Simulation summary

W4S5Se3 (P3m1), -1.5% biaxial strain in the (0001) plane, other dimensions held
functional: vdW-DF-cx
hole mass (harmonic mean over directions): 0.923 m_e

In$_{2}$GaAlSe$_{6}$, isolated sheet
functional: GLLB-SC
hole mass (harmonic mean over directions): 0.512 m_e